Simulation summary

Formula & System & Method & Remark & Average effective coordination number (ECN) of gadolinium atoms & Average length of the bonds formed by gadolinium [Å] & Average q_Bader(Gd) [e] & Nearest-neighbor Gd–Gd distance [Å] & Minimum distance r_min from Gd to the O vacancy site [Å] & Mean Δ(bond vector) far from dopants [Å] \\
\hline
free-standing (101) slab of tetragonal (P42/nmc) ZrO2 with 6 cation layers & (hkl) on the 3.6 × 3.6 × 5.2 Å cell, 2 H2O taken up per face, 2 Gd replacing Zr plus 1 O vacancy per 45 Å² in-plane cell, dopants in the mid-film layers & r2SCAN+rVV10 & not checked against measurements & 7.6 & 2.351 & 2.13 & 3.59 & 4.04 & 0.07 \\